SCAN+rVV10 predicts that Cs₃RbSe₂ (space group #115) has a volume of 47 Å³/atom.

r2SCAN+D3(BJ) predicts that CSe₂ (space group #136) (at 3 GPa) has a volume of 24 Å³/atom.